DFT results

In₃Ga₄AlN₈ (space group R3m, rhombohedral), neutral Ga vacancy (site 2 of 4), 48 atoms per supercell
functional: hybrid DFT (HSE06)
calculated width of the largest electronic gap close to EF: 0.298 eV
calculated energy gap between occupied and unoccupied states: 0.298 eV
net spin magnetic moment per cell: 3 μ_B
maximum local spin moment: 0.644 μ_B

In4Ga3BP8 (space group P2), Si substituting for Ga (site 2 of 3), 1 in 6
functional: BLYP
calculated width of the largest electronic gap close to EF: 0.695 eV
calculated energy gap between occupied and unoccupied states: 0.000 eV

Cs₂KIrF₆(110) surface (space group Fm3̄m, cubic), 6.4 Å thick layer
functional: DFT (PBEsol)
calculated energy band gap: 1.9 eV

B7N4P3 (space group Imm2)
functional: hybrid DFT (HSE06)
calculated width of the largest electronic gap close to EF: 1.558 eV
calculated energy gap between occupied and unoccupied states: 1.558 eV